Calculated properties

BaRaSe2 [Pmmn], 2 + 2 superlattice by GGA-PBEsol -> average ε$_∞$ 5.407, orientationally averaged refractive index in the long-wavelength limit 2.325
tetragonal CaAu$_2$Si$_2$ [I4/mmm, tetragonal] by r²SCAN -> density of states N(E) averaged over approximately E$_F$ ± 0.2 eV 0.259 states/eV per atom, polarization-averaged intraband plasma energy 5.696 eV, intraband plasma energy for polarisation parallel to the basal plane 5.455 eV, c-axis Drude plasma frequency 6.151 eV, ρ × λ (directional average) 15.06 10⁻¹⁶ Ω m², in-plane ρ$_0$ × λ (⊥ c) 16.43 10⁻¹⁶ Ω m²
NbTe2Br2 [P-1], +3% biaxial strain in the (001) plane by M06-HF -> calculated energy gap 5.90 eV
rhombohedral In$_3$S [R$\bar{3}$m, rhombohedral] by PBEsol+D3(BJ) -> calculated energy gap 0.00 eV